amorphous In-Ga-Zn-O (In:Ga:Zn = 1:1:4), O atom (bonded to 1 Ga and 3 Zn; 3.10 Å from the defect) at an O vacancy holding one H (charge -1; as H on metal; the missing O was bonded to 1 Ga and 3 Zn; nearest metals Ga at 1.7 Å, Zn at 2.0 Å, Zn at 2.5 Å, Zn at 2.6 Å and Zn at 3.3 Å)
functional: r2SCAN
remark: such values missed their lab check; a learned potential made the glass; it may ionize in a larger cell; metals trap two of the electrons, and in HSE06 such forms are almost never as stable as charge +1; includes a lasting rearrangement of the glass
quadrupole coupling C_Q of ¹⁷O: -2.27 MHz
field-gradient asymmetry η: 0.25

an O vacancy near the interface of orthorhombic Hf0.5Zr0.5O2(100) on amorphous SiO2, 0.7 Å into the amorphous SiO2 from interface 2, at a site bonded to 1 Hf + 1 Si, Fermi level at the VBM of orthorhombic Hf0.5Zr0.5O2, against O2 molecules
functional: r2SCAN
remark: one site in one model; includes a wider rearrangement of the stack; probably a metastable form; not checked against measurements
formation energy (charge +2): -2.46 eV